{"compound": "AlGa5P2As4", "space_group": "R3", "method": "GFN1-xTB (tight binding)", "shear modulus (Hill average) [GPa]": 32.47, "Young's modulus (Hill average) [GPa]": 82.30, "elastic constant C11 [GPa]": 107.0, "elastic constant C12 [GPa]": 40.52, "elastic constant C13 [GPa]": 27.08, "elastic constant C33 [GPa]": 127.5}